- ordered KCl₀.₆Br₀.₄(100) (C2/m, #12), 6.6 Å thin film: r2SCAN γ_surf 0.44 J/m2
- Pd2GeSi (Pmn21): PET-OMat-S (machine-learned potential) lowest zone-centre optic mode frequency (negative when imaginary) 82.76 cm⁻¹